[DFT (r2SCAN)] LuNa3F6 (R3, rhombohedral): formation energy = -3.52 eV atom⁻¹
[DFT (r2SCAN)] Tl3Sr2YO8 (P21/m): formation energy = -2.01 eV atom⁻¹
[DFT-PBEsol] In3Hf4O12 (R3): formation energy = -2.71 eV atom⁻¹